Calculated properties

formula & symmetry & functional & energy relative to the P41212 structure [meV/atom] \\
\hline
quartz (silica) & P3_221, no. 154 & SevenNet-0 (machine-learned potential) & 7.55 \\
alpha-quartz-type carbon dioxide & - & DFT-PBE & 93.52 \\